First-principles data

1. tetragonal CuO2Sn (P4mm, #99), atomically thin sheet, layer count 3: PBEsol+U (remark: doubtful) work function 5.37 eV
2. Al (aluminium), thin film exposing the (110) face, around 10 angstroms thick, outermost aluminum swapped out for nickel: DFT (PBEsol) work function 4.59 eV
3. tetragonal AgO (silver monoxide) (P42/mmc, #131), (101) slab, 11.1 Å thin film: DFT (PBEsol) work function 5.51 eV
4. cubic Ag2LaMg (110) (Fm-3m, #225), 10.1 Å thin film: r2SCAN+D4 work function 2.63 eV
5. tetragonal AgCuSn (100) (I4/mmm, #139), 8.2 Å thin film: DFT-LDA work function 4.49 eV
6. orthorhombic ReW3 (010) (Immm, #71), 4.4 Å thin film: WC work function 4.81 eV
7. rhombohedral Al2NbRu4Ti (10-10) (R-3m, #166), 5.0 Å thin film: WC work function 4.01 eV
8. cubic AgCdLi2 (110) (F-43m, #216), 4.6 Å thin film: DFT (PBE) work function 3.48 eV